r2SCAN gives ordered CuIn₀.₅Ga₀.₅Se₂ (I4̄) a mean linear thermal expansion (1000 K) of 10.0 ppm/K and a mean linear thermal expansion (1300 K) of 10.1 ppm/K. r2SCAN gives platinum a mean linear thermal expansion (1000 K) of 10.5 ppm/K and a mean linear thermal expansion (1300 K) of 10.7 ppm/K. In experiments on SrRuO3 (Pnma), the linear thermal expansion coefficient is 10.3 10⁻⁶/K (mean coefficient, undoped, dilatometry and HT-XRD). r2SCAN predicts that orthorhombic SRO has a mean linear thermal expansion (100 K) of 3.5 ppm/K, a mean linear thermal expansion (200 K) of 6.7 ppm/K, a mean linear thermal expansion (300 K) of 8.3 ppm/K, a mean linear thermal expansion (400 K) of 9.2 ppm/K, a mean linear thermal expansion (500 K) of 9.6 ppm/K and a mean linear thermal expansion (700 K) of 10.1 ppm/K. r2SCAN gives Sc₆Pd₇Al₁₆ (Fm3̄m) a mean linear thermal expansion (100 K) of 6.6 ppm/K, a mean linear thermal expansion (200 K) of 10.4 ppm/K, a mean linear thermal expansion (300 K) of 11.6 ppm/K, a mean linear thermal expansion (400 K) of 12.1 ppm/K, a mean linear thermal expansion (500 K) of 12.4 ppm/K and a mean linear thermal expansion (700 K) of 12.6 ppm/K. r2SCAN+U predicts that Th2S3-type titanium sesquioxide (Pnma) has a mean linear thermal expansion (1000 K) of 12.2 ppm/K. r2SCAN+rVV10 gives ordered In₀.₂₅Ga₀.₇₅Sb (P4̄3m) a mean linear thermal expansion (100 K) of 3.6 ppm/K, a mean linear thermal expansion (200 K) of 5.9 ppm/K, a mean linear thermal expansion (300 K) of 6.5 ppm/K, a mean linear thermal expansion (400 K) of 6.7 ppm/K, a mean linear thermal expansion (500 K) of 6.8 ppm/K and a mean linear thermal expansion (700 K) of 6.9 ppm/K. r2SCAN predicts that WRu₃ (P6̄m2) has a mean linear thermal expansion (100 K) of 4.6 ppm/K, a mean linear thermal expansion (200 K) of 6.4 ppm/K, a mean linear thermal expansion (300 K) of 6.9 ppm/K, a mean linear thermal expansion (400 K) of 7.1 ppm/K, a mean linear thermal expansion (500 K) of 7.2 ppm/K and a mean linear thermal expansion (700 K) of 7.4 ppm/K. r2SCAN predicts that hexagonal zirconium monoxide has a mean linear thermal expansion (100 K) of 2.0 ppm/K, a mean linear thermal expansion (200 K) of 4.9 ppm/K, a mean linear thermal expansion (300 K) of 6.4 ppm/K, a mean linear thermal expansion (400 K) of 7.1 ppm/K, a mean linear thermal expansion (500 K) of 7.5 ppm/K and a mean linear thermal expansion (700 K) of 7.8 ppm/K. r2SCAN gives Ga3AlO6 (R-3) a mean linear thermal expansion (200 K) of 4.8 ppm/K, a mean linear thermal expansion (300 K) of 6.6 ppm/K, a mean linear thermal expansion (400 K) of 7.6 ppm/K, a mean linear thermal expansion (500 K) of 8.1 ppm/K, a mean linear thermal expansion (700 K) of 8.6 ppm/K and a mean linear thermal expansion (1000 K) of 8.9 ppm/K. r2SCAN predicts that dihafnium sulfide (P6₃/mmc) has a mean linear thermal expansion (1000 K) of 7.3 ppm/K and a mean linear thermal expansion (1300 K) of 7.4 ppm/K. r2SCAN predicts that ZnBe₃Te₄ (P4̄3m) has a mean linear thermal expansion (1000 K) of 10.5 ppm/K and a mean linear thermal expansion (1300 K) of 10.6 ppm/K. r2SCAN predicts that ordered Mg₀.₂₅Zn₀.₇₅Se (I4̄2m) has a mean linear thermal expansion (1000 K) of 8.1 ppm/K and a mean linear thermal expansion (1300 K) of 8.2 ppm/K. r2SCAN+U predicts that MgNi₂O₄ (I4₁/a) has a mean linear thermal expansion (1000 K) of 8.8 ppm/K and a mean linear thermal expansion (1300 K) of 9.0 ppm/K. r2SCAN gives Ta₆Zn₇ (R3̄m) a mean linear thermal expansion (100 K) of 6.0 ppm/K, a mean linear thermal expansion (200 K) of 8.2 ppm/K, a mean linear thermal expansion (300 K) of 8.8 ppm/K, a mean linear thermal expansion (400 K) of 9.0 ppm/K, a mean linear thermal expansion (500 K) of 9.1 ppm/K and a mean linear thermal expansion (700 K) of 9.2 ppm/K. r2SCAN gives MgHgS2 (P3m1) a mean linear thermal expansion (100 K) of -0.4 ppm/K, a mean linear thermal expansion (200 K) of 3.2 ppm/K, a mean linear thermal expansion (300 K) of 4.4 ppm/K, a mean linear thermal expansion (400 K) of 5.0 ppm/K, a mean linear thermal expansion (500 K) of 5.2 ppm/K and a mean linear thermal expansion (700 K) of 5.4 ppm/K. r2SCAN+rVV10 predicts that orthorhombic Sb2Se3 (Pnma) has a mean linear thermal expansion (100 K) of 14.2 ppm/K, a mean linear thermal expansion (200 K) of 15.2 ppm/K, a mean linear thermal expansion (300 K) of 15.4 ppm/K, a mean linear thermal expansion (400 K) of 15.4 ppm/K, a mean linear thermal expansion (500 K) of 15.5 ppm/K and a mean linear thermal expansion (700 K) of 15.5 ppm/K.